r2SCAN ΔSCF on r2SCAN+rVV10 geometries predicts that a Ti atom (in C6H18N3Ti; bonded to 3 N, and to 3 Ru of the surface) of the adsorbed product of the step Ti(NMe2)4 → Ti(NMe2)3* + NMe2* on bare Ru(0001) slab (surface concentration Γ = 0.99 nm⁻²) (remark: not checked against measurements; the product may have lower forms; less sure for a transition metal in a compound) has a core-level Ti 2p3/2 binding-energy shift (relative to Ti bonded to 4 N in gaseous Ti(NMe2)4, after adding the adsorbate-free surface's work function) of -0.93 eV, an initial-state part of the Ti 2p3/2 shift (relative to Ti bonded to 4 N in gaseous Ti(NMe2)4, after adding the adsorbate-free surface's work function) of 1.84 eV and a final-state (screening) part of the Ti 2p3/2 shift (relative to Ti bonded to 4 N in gaseous Ti(NMe2)4, after adding the adsorbate-free surface's work function) of -2.77 eV.

r2SCAN+rVV10 predicts that a C monomer on W(110) (remark: this method missed its lab check on barriers) has a hopping diffusion barrier in the easiest direction of 1.121 eV.

LAK on r2SCAN geometries predicts that a Ga atom (neighbours O at 1.85, 1.85 and 1.86 Å; nearest metal Ga at 3.10 Å; 1.73 Å from the defect) with the most spin in its sphere at an O vacancy (charge +1; the missing O was bonded to 1 In, 1 Ga and 2 Zn; nearest metals Ga at 1.7 Å, Zn at 2.2 Å, In at 2.4 Å, Zn at 2.9 Å and Ga at 3.2 Å) in amorphous In-Ga-Zn oxide (In:Ga:Zn = 1:1:2) (remark: not checked against measurements; a learned potential made the glass; the isotropic part lacks core polarization; this form is never the stable one in HSE06) has an isotropic ⁶⁹Ga hyperfine coupling of 1609 MHz, a principal ⁶⁹Ga hyperfine value (smallest in size) of 1537 MHz, a principal ⁶⁹Ga hyperfine value (middle in size) of 1538 MHz and a principal ⁶⁹Ga hyperfine value (largest in size) of 1751 MHz.

r2SCAN meta-GGA predicts that an In atom (bonded to 5 O; 2.84 Å from the defect) at interstitial H (charge -1; as H on metal; nearest metals Zn at 1.6 Å, Zn at 1.7 Å, Zn at 2.7 Å, Zn at 2.8 Å and In at 2.8 Å) in amorphous In-Zn-O with In:Zn = 1:5 (remark: such values missed their lab check, which had only other elements; a learned potential made the glass; usually not the lowest form at this charge) has a quadrupole coupling C_Q of ¹¹⁵In of -115 MHz and a field-gradient asymmetry η of 0.68.

rev-vdW-DF2 gives the reaction TiCp2* → Ti(Cp)* + (Cp)* on Si-terminated C54-TiSi2(111) (remark: this method missed its lab check; DFT didn't follow the whole path) an activation barrier from the adsorbed reactant of 0.81 eV.

r2SCAN-D4//ωB97X-D3(BJ) predicts that the reactant complex of the gas-phase abstraction Ir(EtCp)(cod) + CH3 → Ir(cyclo[C(CH2CH2)CHCHCHCH])(cod) + CH4 (doublet; cod: 1,5-cyclooctadiene) (remark: not checked against measurements) has an enthalpy at 298 K relative to the separated reactants of -1.0 kJ/mol.

PBE0-D3(BJ)//ωB97X-D3(BJ) predicts that the gas-phase dissociative ionization e⁻ + SnH3(SH) → SnH2(SH) + H⁺ + 2 e⁻ (remark: not checked against measurements) has a thermochemical threshold energy at 0 K of 16.61 eV.

DFT (PBEsol) gives Ir (Fm-3m) (uniaxial tension along [100] superimposed on a constant hydrostatic tensile stress of 2 GPa, other stress components relaxed, stress and strain relative to the hydrostatic state) (remark: past the first instability in r2SCAN) a true tensile stress (at 27.5% tensile strain) of 51.4 GPa, a true tensile stress (at 30% tensile strain) of 50.7 GPa and a true tensile stress (at 32.5% tensile strain) of 49.4 GPa.

r2SCAN+rVV10 predicts that the reaction C5HF6O2* + H* → Hhfac at a full inhibitor layer of hexafluoroacetylacetone (enol) (bound by Hhfac + NH2* → C5HO2F6* + NH3; 1.7 per nm²) on a-Si₃N₄ surface bearing 4.3 NH₂ groups and 4.3 NH groups per nm² (supercell area of 1.16 nm²) (remark: its edge-sharing tetrahedra may be unusually reactive; one patch of a glass that a learned potential made; the slab has a lower form) has a length of the new N-Si bond in the product of 1.80 Å.

transition-state theory on optB88-vdW//r2SCAN+rVV10 (no better than guessing on published processes) predicts that the initial uptake of (1-ethyl-1,4-cyclohexadiene)(ethylbenzene)ruthenium after the inhibitor butanal (100 Pa; a full layer wherever it stays) on bare TiN(100) versus amorphous SiO2 with 4.1 OH per nm² (precursor at 10 Pa) (remark: r2SCAN+rVV10 missed its lab check on sticking probabilities; first steps on ideal surfaces, not a film's selectivity; one patch of a glass that a learned potential made; the limits are for a further step that takes 1 s or no time; the reference surface relaxed to a lower form; the slab has a lower form; this approach missed its lab check on selectivity; uptake on SiO2 is rough; uptake on TiN(100) may be too low) has a lower limit of log10 of the uptake rate on TiN(100) over that on SiO2 (250 °C) of -47.1, a lower limit of log10 of the uptake rate on TiN(100) over that on SiO2 (350 °C) of -40.4, a upper limit of log10 of the uptake rate on TiN(100) over that on SiO2 (250 °C) of -42.6 and a upper limit of log10 of the uptake rate on TiN(100) over that on SiO2 (350 °C) of -34.5.

ωB97M-V/SMD//B3LYP-D4 with 12 explicit outer waters and a learned potential's vibrations gives the aqueous conversion of [Ca(C5H7O2)(H2O)5]⁺ (pentagonal bipyramidal, singlet, ligand bound by 2 carbonyl O) to [Ca(C5H7O2)(H2O)6]⁺ (square antiprismatic, singlet, ligand bound by 2 carbonyl O) (balanced by liquid water; ligand, in any protonation state: acetylacetonate) (remark: not checked against measurements; unsure by about 10 kJ/mol) a standard Gibbs energy change at 25 °C of 3.0 kJ/mol.

r2SCAN-D4//rev-vdW-DF2 gives solid Zr2(acac)2(OiPr)6 (molecular solid, P-1, 1 f.u. per primitive cell) (remark: the same calculation in rev-vdW-DF2 missed its lab check on differences between like compounds; melting and decomposition are ignored; this method overstates metal-organics' vapor pressures, on average over tenfold; the volume may be wrong, to judge by measurements) a log10 of the vapor pressure in Pa (25 °C) of -2.0, a log10 of the vapor pressure in Pa (100 °C) of 3.0, a log10 of the vapor pressure in Pa (150 °C) of 5.3, a log10 of the vapor pressure in Pa (200 °C) of 7.1 and a sublimation temperature at a vapor pressure of 1 Torr of 358 K.

r2SCAN+rVV10 on rescaled r2SCAN geometries gives a Hᵢ center in PtAl₂ (Fm-3m) (most favorable position, H 1-fold coordinated by Pt, with respect to H in gaseous H₂) (remark: not checked against measurements) a solution energy (without zero-point energy) of 0.64 eV and a solution energy (with zero-point energy from r2SCAN) of 0.66 eV.

DFT (PBEsol) gives MgO in the rock-salt structure with Be occupying 2 of the 16 Mg sites in the cell (one quasi-random cell, (111) film clamped to the lattice of VN, space group P1, pseudocubic axes a ≤ b ≤ c) (remark: the same calculation in PBEsol on the r2SCAN+rVV10 structure missed its lab check) an optical permittivity along a of 3.18, an optical permittivity along b of 3.18 and an optical permittivity along c of 3.19.

scalar-relativistic Hartree-Fock gives the isolated neutral Xe–Pb diatomic system (lowest state found, E(AB) − E(A) − E(B)) (remark: not checked against measurements; lacks spin-orbit coupling, which matters here) an interaction energy (3.25 Å apart) of 0.192 eV.

TASK on r2SCAN geometries gives crystalline SiGe (F-43m) containing 6.25 N_Si impurities per hundred Si sites (1.5×10²¹ cm⁻³) (ordered-alloy model without spin-orbit coupling, periodic arrangement of neutral dopant atoms, undoped bulk r2SCAN cell dimensions) (remark: not checked against measurements; one dopant per cell can't show mixed charge states) a number of free carriers per dopant in the host's bands of 0.00.

ωB97X-D3(BJ) gives gaseous B(CO)⁻ (triplet, anion of: carbonylboron) a zero-point energy of 0.223 eV.

HSE06 on r2SCAN+rVV10 geometries predicts that SnS-structured monolayer GeSe (biaxial strain: +2%, starting geometry for relaxation: polar) (remark: not checked against measurements) has a valence band maximum relative to the vacuum above (at 0.75 of the way from Γ to X) of -5.365 eV and a conduction band minimum relative to the vacuum above (at 0.76 of the way from Γ to X) of -3.155 eV.

optB88-vdW//rev-vdW-DF2 gives the H-transfer step from adsorbed CH₃N(CH₃)CH₂CHN(CH₃)CH₃ to the Co(0001) surface, CH₃N(CH₃)CH₂CHN(CH₃)CH₃* → CH₃N(CH₃)CH₂CN(CH₃)CH₃* + H* (remark: the same calculation in rev-vdW-DF2 missed its lab check) an activation barrier from the adsorbed reactant of 0.48 eV.

transition-state theory on optB88-vdW//r2SCAN+rVV10 gives the reaction HfCl4 → HfCl3* + Cl* at a full inhibitor layer of 3-hexyne (bound by hexyne → C6H9* + ½ H2; 2.8 per nm²), less one molecule per cell, on clean TiN(100) surface (lateral cell area 1.78 nm², under 10 Pa of gas) (remark: not checked against measurements; its electronic state is in doubt; the product can fall back, so it assumes a further step that takes 1 s; with estimated vibrations) a log10 of the net rate per site in s⁻¹, ignoring competing reactions (150 °C) of -9.4, a log10 of the net rate per site in s⁻¹, ignoring competing reactions (250 °C) of -7.4 and a log10 of the net rate per site in s⁻¹, ignoring competing reactions (350 °C) of -6.2.

r2SCAN meta-GGA gives tantalum vacancy defect in the amorphous phase of Ta₄₀W₃₅Si₂₅ (averaged over the different sites) (remark: not checked against measurements; a learned potential made the glass; only 2 sites gave a value; sites were chosen for an easy hop of the host's atom) a barrier for a neighbouring Ta atom to hop in of 0.94 eV.

PBE0-D3(BJ) gives the gas-phase reaction cymene → cyclo[C(CH3)CHCHC(CHCH3)CHCH] + CH3 (cymene: p-cymene) a reaction enthalpy at 298 K of 305.1 kJ/mol and a reaction entropy at 298 K and 1 bar of 171 J/(mol K).

rev-vdW-DF2//r2SCAN+rVV10 predicts that the reaction Si(nPr)Cl3 → SiC3H7* + Cl* + Cl* + Cl* (in which further bonds part too; Si(nPr)Cl3 = trichloro(propyl)silane) on Mo(110) (clean surface) (supercell area of 1.12 nm²) (remark: not checked against measurements; other bonds change too) has a reaction energy (from the separated reactants to the adsorbed products, with the surface annealed) of -5.42 eV.

r2SCAN meta-GGA predicts that the asymmetric 38.8° grain boundary (-8 -11 10)/(16 -5 -2) (Σ95) in CsCl-type RuAl (remark: not checked against measurements) has a grain boundary energy of 1.79 J/m².

ωB97M-V/SMD//B3LYP-D4 with 12 explicit outer waters gives the aqueous half-reaction [MoO2Cl2(OH)]²⁻ + H2O + H⁺ + e⁻ ⇌ [MoCl2(OH)4]²⁻ (remark: the method's mean absolute error on like measurements is 0.19 V) a standard reduction potential vs SHE of 0.17 V.

r2SCAN meta-GGA gives an N vacancy near the interface of SiO₂ on Si₃N₄ (1.8 Å from interface 1 in a-Si₃N₄, coordinated by 3 Si) (remark: one site in one model; shallow levels aren't counted; the defect moves or rebonds away from this site) a stable charge with the Fermi level at the VBM of amorphous Si3N4 of 1 e and a stable charge with the Fermi level at the CBM of amorphous Si3N4 of -1 e.

r2SCAN+rVV10 gives Nb on B's site in free-standing monolayer h-BN a most stable charge with Fermi level in mid gap of 0.00 e.

PBEsol on r2SCAN+rVV10 geometries gives a rutile cell of 8 TiO₂ formula units in which silicon replaces 1 of the titanium atoms (C2 phase, (001) thin film with +2% in-plane biaxial strain, axes as in undistorted rutile, a ≤ b) (remark: this method missed its lab check) an optical permittivity along a of 6.33, an optical permittivity along b of 6.33 and an optical permittivity along c of 7.92.

RPBE on r2SCAN+rVV10 geometries gives single Cr atom on S-deficient freestanding monolayer 1T-TiS₂, one S atom removed from the top surface (remark: the same calculation in r2SCAN+rVV10 missed its lab check) an energy relative to the free atom (at the transition state for passing through) of -0.95 eV and an energy relative to an adatom on the pristine sheet (at the transition state for passing through) of 1.94 eV.

scalar-relativistic LDA gives an isolated pair of neutral Ag and Pt atoms (lowest electronic state found, relative to the separate atoms) (remark: not checked against measurements; lacks spin-orbit coupling, which matters here) an interaction energy (1.1 Å apart) of 174.9 eV, an interaction energy (1.2 Å apart) of 111.8 eV, an interaction energy (1.3 Å apart) of 70.93 eV, an interaction energy (1.4 Å apart) of 44.45 eV, an interaction energy (1.5 Å apart) of 27.31 eV and an interaction energy (1.6 Å apart) of 16.16 eV.

r2SCAN on HSE06 geometries gives a Mnᵢ center in Si (defect charge +1, total spin 2, approximate point group C3v) a net spin on all the Mn atoms of 3.51 electrons and a net spin on all the Si atoms of 0.49 electrons.

r2SCAN with HSE06 band edges gives a Hf(In) center in InN (remark: a further charge may be stable; this method missed its lab check) a highest stable charge of 1 e and a lowest stable charge of 0.00 e.